Crystal  System  Theory  Remark  Result
acid hydrolysis of the Ge–O bond in the GeO$_{2}$ cluster model Ge(OGeH$_{3}$)$_{2}$(OH)-OGeH$_{3}$ by aqueous H$_{3}$O⁺  3 further explicit waters, etchant at 1 mol/L, an alternative to the lowest path found, associative path  ωB97M-V/SMD//B3LYP-D4  this method missed its lab check; probably too high, as the hydronium must stay beside the bond  Gibbs free energy of activation ΔG‡ at 25 °C for the greatest climb from the reactants or any previously reached minimum 49.1 kJ/mol
Si cluster model Si(SiH$_{3}$)$_{3}$-H undergoing Si-H oxidation by H$_{2}$O$_{2}$ in water  1 further explicit water, etchant at 1 mol/L, an alternative to the lowest path found, one-step oxidation  PBE0-D3(BJ)/SMD//B3LYP-D4  this method missed its lab check; a closed shell was kept, though an open one is lower  Gibbs free energy of activation ΔG‡ at 25 °C for the greatest climb from the reactants or any previously reached minimum 142.6 kJ/mol
reaction in which H$_{2}$O$_{2}$ in water oxidizes the germanium–silicon bond of the SiGe model cluster GeH$_{2}$(SiH$_{3}$)-SiH$_{3}$  2 further explicit waters, etchant at 1 mol/L, an alternative to the lowest path found, one-step oxidation  PBE0-D3(BJ)/SMD//B3LYP-D4  this method missed its lab check; ωB97M-V's barriers for Ge and SiGe are far above those from measured etch rates  Gibbs free energy of activation ΔG‡ at 25 °C for the greatest climb from the reactants or any previously reached minimum 129.1 kJ/mol
the aqueous cleavage of the Si-C bond of Si(OH)F2-CH3 (a cluster model of a low-k organosilicate) by OH⁻ with N(CH3)4⁺  3 further explicit waters, etchant at 1 mol/L, its parts already together, associative path  PBE0-D3(BJ)/SMD//B3LYP-D4  this method missed its lab check  Gibbs free energy of activation ΔG‡ at 25 °C for the greatest climb from the reactants or any previously reached minimum 138.8 kJ/mol; log₁₀(k$_{TST}$/s⁻¹) per bond (25 °C, [preassociated etchant] = 1 M) -11.5
the aqueous cleavage of the Si-C bond of Si(CH3)(OH)2-CH3 (a cluster model of a low-k organosilicate) by F⁻  3 further explicit waters, etchant at 1 mol/L, an alternative to the lowest path found, dissociative path  ωB97M-V/SMD//B3LYP-D4  this method missed its lab check; rough, as a constrained structure stands in for a saddle  Gibbs free energy of activation ΔG‡ at 25 °C for the greatest climb from the reactants or any previously reached minimum 204.0 kJ/mol
aqueous Si-O bond scission in Si(OSiH$_{3}$)(CH$_{3}$)$_{2}$-OSiH$_{3}$ (low-k OSG cluster model) by 2 HF  3 further explicit waters, etchant at 1 mol/L, its parts already together, an alternative to the lowest path found, associative path  ωB97M-V/C-PCM//B3LYP-D4  this method missed its lab check  Gibbs free energy of activation ΔG‡ at 25 °C for the greatest climb from the reactants or any previously reached minimum 87.0 kJ/mol
Si-O bond breaking by HF$_{2}$⁻(aq) in SiO$_{2}$ modeled as a SiF$_{3}$-OSiF$_{3}$ cluster  3 further explicit waters, etchant at 1 mol/L, associative path  LC-ωPBE-D3(BJ)/SMD//B3LYP-D4  this method missed its lab check; rough, as its top isn't a saddle  Gibbs free energy of activation ΔG‡ at 25 °C for the greatest climb from the reactants or any previously reached minimum 29.6 kJ/mol; log10 of the pseudo-first-order Eyring rate constant per bond in s⁻¹ at 25 °C and 1 mol/L etchant 7.6
H$_{3}$PO$_{4}$-mediated Ga–O bond scission in [Ga(OH)$_{3}$–OSi(OH)$_{3}$]⁻ (Ga silicate cluster model) in water  3 further explicit waters, etchant at 1 mol/L, a path on which the metal first binds the new group  PBE0-D3(BJ)/SMD//B3LYP-D4  this method missed its lab check; the metal has fewer neighbors than in many solids, so may react far more easily than its film; the metal may hold too few waters; ωB97M-V's barriers on metals are below measured ones; forms with a further bridge, which can be much lower, were left out  Gibbs free energy of activation ΔG‡ at 25 °C for the greatest climb from the reactants or any previously reached minimum 38.8 kJ/mol; log10 of the pseudo-first-order Eyring rate constant per bond in s⁻¹ at 25 °C and 1 mol/L etchant 6.0
the aqueous cleavage of the Si-O bond of Si(OSiH3)(OH)2-OSiH3 (a cluster model of SiO2) by acid hydrolysis with H3O⁺  6 further explicit waters, etchant at 1 mol/L, an alternative to the lowest path found, associative path  r²SCAN-D4/SMD//B3LYP-D4  this method missed its lab check; probably too high, as the hydronium must stay beside the bond  Gibbs free energy of activation ΔG‡ at 25 °C for the greatest climb from the reactants or any previously reached minimum 75.9 kJ/mol
NH$_{3}$-mediated water attack that cleaves the Si–O bond of Si(CH$_{3}$)$_{2}$(OH)-OSi(OH)$_{3}$ (a molecular model of a low-κ organosilicate) in aqueous solution  3 further explicit waters, etchant at 1 mol/L, associative path  LC-ωPBE-D3(BJ)/SMD//B3LYP-D4  this method missed its lab check  Gibbs free energy of activation ΔG‡ at 25 °C for the greatest climb from the reactants or any previously reached minimum 90.8 kJ/mol; log10 of the pseudo-first-order Eyring rate constant per bond in s⁻¹ at 25 °C and 1 mol/L etchant -3.1
F⁻-induced Si–O bond scission in the SiO$_{2}$ model cluster SiF$_{3}$-OSiH$_{3}$ in water  4 further explicit waters, etchant at 1 mol/L, associative path  r²SCAN-D4/SMD//B3LYP-D4  this method missed its lab check  Gibbs free energy of activation ΔG‡ at 25 °C for the greatest climb from the reactants or any previously reached minimum 25.4 kJ/mol; log10 of the pseudo-first-order Eyring rate constant per bond in s⁻¹ at 25 °C and 1 mol/L etchant 8.3
Si–N bond cleavage by F⁻ in the silicon nitride cluster model Si(OH)$_{3}$-NHSiH$_{3}$ in aqueous solution  4 further explicit waters, etchant at 1 mol/L, associative path  ωB97M-V/C-PCM//B3LYP-D4  this method missed its lab check; ωB97M-V's Si-N barriers are far below those from measured etch rates  Gibbs free energy of activation ΔG‡ at 25 °C for the greatest climb from the reactants or any previously reached minimum 55.2 kJ/mol; log10 of the pseudo-first-order Eyring rate constant per bond in s⁻¹ at 25 °C and 1 mol/L etchant 3.1